Simulation summary

Compound; Symmetry; Case; Theory; Result
Co6InGa3Al2; Cm; -; PBEsol; density of electronic states g(E) within roughly 0.4 eV on either side of the Fermi level 0.619 states/eV per atom
hexagonal Sb2Te; -; ε_[11-20] = +1.5%, uniaxial; HSE06+D3(BJ); atomic volume 29.7 Å³/atom